1. NbS2H, sheet: HSE03 calculated band gap 3.06 eV
2. YPtNiIn (P6_3mc): HSE06 calculated band gap 0.00 eV
3. HgGeS (Pmmn): optPBE-vdW calculated band gap 0.53 eV
4. Sr2CeZrN4 (P2/m), 1 + 1 superlattice: Hartree-Fock calculated band gap 7.90 eV